Computed values

Calculations on LuScIn2N4 in Cmmm with TM yield a calculated energy band gap of 0.26 eV.
With r²SCAN, we obtain for Y2Ge2O7 in C2/m a calculated energy band gap of 4.77 eV.
Calculations on Fe4TiSi3 in P4/mmm with HISS yield a calculated energy band gap of 1.73 eV.
In the lab, AgF (rocksalt, Fm-3m) shows a band gap of 2.8 eV (indirect). With LAK, we obtain for silver fluoride in No. 194 a calculated energy band gap of 0.38 eV.
Calculations on ZnRu₂La₂ in No. 71 with GGA-PBEsol yield a calculated energy band gap of 0.00 eV.
With HSE12s, we obtain for Co₂ZrSr in No. 123 a calculated energy band gap of 0.00 eV.
Calculations on PtRb₂Se₂ in No. 71 (+1.2% biaxial strain in the (100) plane) with HSE yield a calculated energy band gap of 2.02 eV.
With HSE, we obtain for In₄N₂PAs in No. 156 a calculated energy band gap of 0.00 eV.
As measured, unstrained WO3 (monoclinic) has a band gap of 2.6 eV (approximate value). With HSE, we obtain for WO3 in Pbcm (-1.5% uniaxial strain along [100]) a calculated energy band gap of 2.72 eV.
Experiment gives AlTi2N (MAX phase, P63/mmc) a band gap of 0 eV (a metal, no gap). With HSEsol, we obtain for AlTi₂N in No. 166 a calculated energy band gap of 0.00 eV.
When unstrained AlTa2C (211 MAX phase, P63/mmc) is measured, the band gap is 0 eV (a metal, no gap). Calculations on 211 MAX phase AlTa₂C (-2.4% biaxial strain in the (10-10) plane) with r2SCAN+SOC yield a calculated energy band gap of 0.00 eV.
With WC, we obtain for Cs₂RbTeF in No. 123 a calculated energy band gap of 1.92 eV.